GGA-PBEsol predicts that Zn2InGaAl2O8 (space group C2/m) has an energy of mixing from ZnInAlO4 and ZnGaAlO4 in the Imma structure of 6.386 meV/atom.